First-principles data

The nearest metal to an H on metal at interstitial H (charge -1) in amorphous In-Ga-Zn oxide (In:Ga:Zn = 2:1:2) was studied in r2SCAN ΔSCF (remark: not checked against measurements; a learned potential made the glass; some sites include a lasting rearrangement of the glass; most sites probably have a lower form), where its dispersion (1 s.d.) of gallium 2p core-level shifts among the 5 such sites occupied by gallium equals 0.17 eV and its dispersion (1 s.d.) of zinc 2p core-level shifts among the 16 such sites occupied by zinc equals 0.32 eV.
The metal atom (of those within 4 Å) whose 1s level changes most at interstitial H (charge +1) in amorphous InGaZnO<sub>4</sub> cooled from the melt at 3 K/ps was studied in r2SCAN ΔSCF (remark: not checked against measurements; a learned potential made the glass; some sites include a lasting rearrangement of the glass), where its dispersion (1 s.d.) of gallium 2p core-level shifts among the 8 such sites occupied by gallium equals 0.33 eV and its dispersion (1 s.d.) of indium 3d core-level shifts among the 18 such sites occupied by indium equals 0.23 eV.
Within HSE06 ΔSCF on r2SCAN geometries, a metal with a share of the trapped electrons at an O vacancy holding one H (charge -1; with two electrons trapped on metals) in non-crystalline In–Ga–Zn oxide with [In]:[Ga]:[Zn] = 1:2:1 (remark: not checked against measurements; a learned potential made the glass; some sites may ionize in a larger cell; some sites aren't minima in HSE06; some sites include a lasting rearrangement of the glass; most sites are probably less stable than at charge +1) is found to have a dispersion (1 s.d.) of gallium 2p core-level shifts among the 21 such sites occupied by gallium of 0.20 eV and a dispersion (1 s.d.) of indium 3d core-level shifts among the 22 such sites occupied by indium of 0.29 eV.
The nearest metal to an H on metal at an O vacancy holding one H (charge +1) in Ga-Zn-O in the amorphous phase (Ga:Zn at. ratio 1:1) was studied in r2SCAN ΔSCF (remark: not checked against measurements; a learned potential made the glass), where its dispersion (1 s.d.) of gallium 2p core-level shifts among the 14 such sites occupied by gallium equals 0.24 eV.
Within r2SCAN ΔSCF, a metal with a share of the trapped electrons at an O vacancy holding one H (charge -1; with two electrons trapped on metals) in amorphous Ga-Zn oxide (Ga:Zn = 5:1) (remark: not checked against measurements; a learned potential made the glass; some sites include a lasting rearrangement of the glass) is found to have a dispersion (1 s.d.) of gallium 2p core-level shifts among the 52 such sites occupied by gallium of 0.23 eV.
A metal with a share of the trapped electrons at an O vacancy holding one H (charge -1; with two electrons trapped on metals) in In-Ga-O in the amorphous phase (In:Ga at. ratio 1:2) was studied in r2SCAN ΔSCF (remark: not checked against measurements; a learned potential made the glass; some sites aren't minima in HSE06; some sites include a lasting rearrangement of the glass; most sites are probably less stable than at charge +1), where its dispersion (1 s.d.) of gallium 2p core-level shifts among the 17 such sites occupied by gallium equals 0.23 eV.
The nearest metal to an H on metal at an O vacancy holding one H (charge +1) in amorphous In-Ga-Zn oxide (In:Ga:Zn = 1:4:1) was studied in LAK ΔSCF on r2SCAN geometries (remark: not checked against measurements; a learned potential made the glass), where its dispersion (1 s.d.) of gallium 2p core-level shifts among the 21 such sites occupied by gallium equals 0.31 eV.
Within r2SCAN ΔSCF, the metal atom (of those within 4 Å) whose 1s level changes most at an O vacancy (charge +2) in non-crystalline In–Ga–Zn oxide with [In]:[Ga]:[Zn] = 3:2:1 (remark: not checked against measurements; a learned potential made the glass; some sites include a lasting rearrangement of the glass) is found to have a dispersion (1 s.d.) of gallium 2p core-level shifts among the 9 such sites occupied by gallium of 0.49 eV.